Calculated properties

formula, symmetry, system, method, remark, electron effective mass [m_e], lab value
C18H14O2Se2, P-1, -0.75% biaxial strain parallel to (010), r2SCAN+D3(BJ), doubtful, 1.12, -
NaBa2Sr2B3N6, Fmmm, -, HSE12, -, 0.38, -
Zn4O3S, I-42m, "ε_[110] = -0.8%, uniaxial", hybrid DFT (HSE06), -, 0.21, -
Y3LuSc2O9, P3m1, -, DFT-PBEsol, -, 1.59, -
ZnCd5Se3Te3, Pm, -, DFT (r2SCAN), -, 0.09, -
C10H20MgO12, P-1, P = 0.5 GPa, rVV10, -, 2.01, -
Ag2CdSiS2Se2, C2, +1.6% biaxial strain parallel to (001), PBEsol+D3(BJ), -, 0.14, -
SnF4, C2/c, at 4 GPa, rVV10, -, 0.45, -
NaGdRuH6, F-43m, -, DFT-PBEsol, doubtful, 4.58, -
Sr4Li3AgTe4F4, I-42m, "ε_[110] = -2%, uniaxial", DFT-PBEsol, -, 0.30, -
LaLu2TaO7, Cmcm, -, DFT (r2SCAN), doubtful, 1.14, -
Ga2BPAs2, Imm2, +1% biaxial strain parallel to (001), DFT-PBEsol, doubtful: the gap is so narrow that the bands may be inverted, 0.32, -
monoclinic gallium(III) sulfide, Cc, +2.25% shear deformation between [001] and [010], DFT (LDA), -, 0.25, -
C4H10N2O4, Pccn, -2% biaxial strain parallel to (010), HISS, -, 2.91, -
wakefieldite (yttrium orthovanadate), -, +1% biaxial strain parallel to (100), DFT (r2SCAN), -, 1.20, -
AgInTe2 (silver indium telluride), P2_1, -, HLE17, -, 0.08, -
Rb2SnBr2I2, I4/mmm, -, DFT (r2SCAN), -, 0.20, -
Cs2PbClI3, Immm, -, rSCAN, -, 0.22, -
Sn2TiO4, P42/mbc, -, DFT-PBEsol, -, 1.22, -
LuAgS2, I4_1md, -, BEEF-vdW, -, 0.27, -
palmierite-type Ba3Nb2O8, -, -0.5% biaxial strain parallel to (0001), revTPSS, -, 0.43, -
wurtzite cadmium telluride, -, +3.6% shear deformation between [11-20] and [1-100], DFT (r2SCAN), -, 0.09, "unstrained CdTe (zincblende, F-43m): electron mass 0.11 m_e (300 K)"
MgAlInSiO6, R3, -, hybrid DFT (HSE06), -, 0.37, -
RbLiPtF6, P312, -, DFT-PBEsol, doubtful, 6.78, -